First-principles data

CsBr2F (Pmc21) was studied in r²SCAN, where its atomic volume equals 32 A^3/atom.